delafossite PdCoO2 in R-3m, No. 166, N_{O}, substituted fraction x = 1/14 by DFT-PBE (remark: doubtful) → density of states within about 0.4 eV of the Fermi level 0.430 states/eV per atom
Cd5S2SeTe2 in Cm, neutral S vacancy (site 1 of 2), 30-atom cell, from the pure elements by DFT (LDA) → defect formation energy 3.33 eV